Simulation summary

thermal ALD of ruthenium on Ru(0001) with RuF5 as the precursor, followed by CH3CH2I and then H2, doses: 10 Pa for 2 s then 100 Pa for 10 s then 100 Pa for 10 s, with 5 s purges by a mean-field microkinetic model on rev-vdW-DF2 (worse than guessing on published processes) (remark: this model missed its lab check; the film may be impure; by-products leave only because the model's crowding weakens their binding; the window has gaps; near this end, the outcome rests on a by-product's vapour pressure, which is very unsure) -> minimum temperature of the ALD window, scanned from 50 to 400 °C 100 °C